First-principles data

Calculations on a Cl atom (bonded to 2 Zn of the surface) of reacted MoO2Cl2 (split into ClMoO2 (on O and Zn) and Cl (on Zn)) on bare wurtzite ZnO(10-10) (coverage 0.75 per nm²) with HSE06 ΔSCF on r2SCAN+rVV10 geometries (remark: not checked against measurements; other products may be lower) yield a Cl 2p3/2 core-electron binding energy shift (ΔCEBE) relative to Cl bound to Mo in an isolated MoO2Cl2 molecule of -2.98 eV. With DD-RSH-CAM, we obtain for interstitial oxygen in galena (PbS) (remark: a further charge may be stable; a lower state may be missing; this method missed its lab check) a q_max (stable charge states) of 0.00 e and a lower limit of the stable charge states of -2 e. With DFT-LDA, we obtain for a bilayer of GaSe-type In2SSe (S-In-In-Se from the bottom) on GaSe-type In2SSe (Se-In-In-S from the bottom) sliding from AbbA BaaB to AbbA CbbC stacking (sites lettered from the bottom, anions in capitals) (remark: not checked against measurements) a lattice const. (fixed to the 1L value) of 3.877 Å, an interlayer sliding barrier from the AbbA CbbC stacking of 25.71 meV per unit cell, a sliding barrier per area (out of AbbA CbbC stacking) of 1.975 meV/Å², a sliding energy barrier per cell from AbbA BaaB stacking of 21.71 meV per unit cell and a peak interlayer shear stress (out of AbbA CbbC stacking) of 486 MPa. Calculations on an O vacancy near the interface of SiO2 on Si0.5Ge0.5(001) at the in-plane lattice constant of Si (5.7 Å into the amorphous SiO2 from interface 1, total charge 0, reaction: Si-Si + H2 → Si-H + H-Si) with HISS (remark: one path at one site in one model; the reactants have a lower arrangement; not checked against measurements) yield an Ea (forward) of 1.79 eV and an EFS − EIS of -2.21 eV. With B2GP-PLYP-D3(BJ)//ωB97X-D3(BJ), we obtain for gaseous TeMe(NHtBu) (name: (tert-butylamido)(methyl)tellurium) (remark: not checked against measurements) a vertical ionisation energy (VIE) of 7.66 eV, an adiabatic electron affinity EA_ad of 0.02 eV and a first VDE of the corresponding monoanion of 1.46 eV. With GGA-PBEsol, we obtain for the Ta-doped Σ17(410)[001] symmetric tilt grain boundary in fcc Cu (one solute per 0.79 nm² of boundary area) (remark: only its sign in r2SCAN was checked against measurements) a free-surface minus interface segregation energy per solute atom (Rice-Wang, negative = embrittling), with the solute at its as-cleaved surface site of 1.65 eV. Calculations on the reaction Ru(cymene)(tmm)* → Ru(tmm)* + cymene* on Ru(0001) precovered with 5.0 H per nm² (1.59 nm² cell, cymene: p-cymene, tmm: trimethylenemethane) with optB88-vdW//rev-vdW-DF2 (remark: the same calculation in rev-vdW-DF2 missed its lab check on clean surfaces' barriers; the search may have missed a lower arrangement of the layer; the saddle is mainly another motion than the bond's breaking) yield a reaction barrier measured from the adsorbed reactant of 0.91 eV. Calculations on the etch step O2(g) → O (on 1 Mo and 1 S) + O (on 3 Mo) (O2 breaking its O-O bond) on 2D MoS2 monolayer with one top S in 16 removed (1.40 nm² surface cell) with r2SCAN+rVV10 (remark: not checked against measurements) yield a reactant adsorption energy (negative if bound) of -2.23 eV and an energy of the product state with respect to the non-interacting reactants of -3.90 eV.